Computed values

| compound | space group | system | theory | remark | distance between Gd and its nearest neighbor As in the +1 charge state [Å] | off-centre displacement of the Gd atom at charge +1 [Å] |
|---|---|---|---|---|---|---|
| zinc-blende AlAs | F-43m | Gd on Al's site | r2SCAN | this charge state isn't settled | 2.73 | 0.59 |